DFT results

InGa2As3 (space group Cmc21), (110) surface, 4.0 Å film / PBE+D3(BJ) / electron affinity: 3.52 eV
tetragonal PdCu₃As₂ (space group P4̄m2, no. 115) / LDA / lattice parameter a: 3.764 Å / lattice parameter c: 5.912 Å / density: 8.859 g/cm³ / nearest-neighbor distance averaged over all atoms: 2.436 Å / closest atom–atom distance: 2.371 Å
BC₁₅, freestanding sheet, long dopant–dopant distance / WC (remark: doubtful: it includes the strain energy of another functional's geometry) / binding energy Eb of the defect pair (negative for attraction): -0.112 eV
orthorhombic RbO (space group Immm, no. 71) / PBE (remark: doubtful: it includes the strain energy of another functional's geometry) / formation enthalpy: -0.98 eV atom⁻¹; vs observed: formation enthalpy = -472 kJ/mol for Rb2O2 (298 K)
orthorhombic BaSrBi (space group Imm2, no. 44) / PET-MAD-S 1.6+D3(BJ) (machine-learned potential) (remark: without LO-TO splitting) / ω_max(Γ): 115 cm-1
cubic CsI, (1 1 0) facet, slab thickness = 6.6 Å / PBE / electron affinity: 1.60 eV; vs observed: CsI (Pm-3m): electron affinity = 0.1 eV
WC-type MoN (space group P-6m2), (11-20) surface, 8.6 Å film / PBE / nearest-neighbor distance averaged over all atoms: 2.125 Å / slab thickness between the outermost nuclei: 7.066 Å / closest atom–atom distance: 2.085 Å
Sb2Te3 (space group R-3m), sheet, 1 layer / HSE06 / electron affinity: 4.09 eV